DFT results

Crystal & Symmetry & Case & Functional & Remark & net μ_spin per cell [Bohr magnetons] & max. atomic spin moment ms [Bohr magnetons] \\
\hline
ordered CuIn0.25Ga0.75O2 & P2/m & substitutional palladium impurity at the copper site (site 2 of 2), Pd doping level: 12.5% & GGA-PBEsol & - & 0.907 & 0.253 \\
beta-Si3N4 & P63/m & O substituting for N (site 1 of 2), 6.25% O & PBEsol+D3 & doubtful & 0.095 & 0.018 \\
SnSi7 & P-4m2 & P substituting for Si (site 3 of 4), 1 in 28 & WC & doubtful & 0.001 & 0.000 \\
TiSnO4 & F-43m & substitutional antimony impurity at the titanium site, 1-in-4 replacement & GGA-PBEsol & - & 0.999 & 0.183 \\
Zn6S4SeTe & P3m1 & substitutional aluminum impurity at the zinc site (site 5 of 6), Al doping level: 16.7% & GGA-PBE & doubtful & 0.218 & 0.038 \\
NaNO2 (sodium nitrite) & Imm2 & substitutional zirconium impurity at the sodium site, 1-in-8 replacement & r²SCAN & - & 3 & 0.305 \\
SiO2 (silica) & P6322 & substitutional boron impurity at the silicon site, 1-in-12 replacement & r2SCAN+rVV10 & - & 1 & 0.173 \\
lanthanum dititanate pyrochlore & - & substitutional antimony impurity at the titanium site, 1-in-8 replacement & AM05 & doubtful: the moment doesn't fit the electron count, so bands are partly filled on this k-mesh & 0.533 & 0.096 \\
beta-magnesium chloride & - & substitutional selenium impurity at the chlorine site, 1-in-36 doping, with +1% equibiaxial strain parallel to (0001) & r2SCAN+D3(BJ) & - & 1 & 0.514 \\
Hf3Ge3N8 & R3 & C substituting for N (next to 3 Hf), 12.5% C & revTPSS & doubtful: the moment doesn't fit the electron count, so bands are partly filled on this k-mesh & 0.600 & 0.134 \\
Tl2Ga2Se3Te & P3m1 & Mg substituting for Tl (next to 3 Te and 1 Tl), 12.5% Mg & PBE+D3(BJ) & doubtful & 0.389 & 0.047 \\
SbTiNbO6 & P-1 & substitutional nitrogen impurity at the oxygen site (site 4 of 6), N doping level: 8.33% & LAK & - & 1 & 0.591 \\
ordered Ge0.25Si0.75 & P3m1 & substitutional phosphorus impurity at the silicon site (site 8 of 9), 1-in-27 replacement & GGA-PBEsol & doubtful & 0.229 & 0.016 \\
ordered Si0.5Ge2.5N4 & Pm & neutral germanium vacancy (site 2 of 5), cell size N_atoms = 28 & r²SCAN & - & 4 & 0.749 \\
SrHgPBr & Pmm2 & substitutional selenium impurity at the phosphorus site, 1-in-8 replacement & GGA-PBE & doubtful: the moment doesn't fit the electron count, so bands are partly filled on this k-mesh & 0.819 & 0.088 \\
WMoS3Se & P3m1 & Nb substituting for W (site 1 of 2), 25% Nb & PBE+D3(BJ) & doubtful: the moment doesn't fit the electron count, so bands are partly filled on this k-mesh & 0.567 & 0.300 \\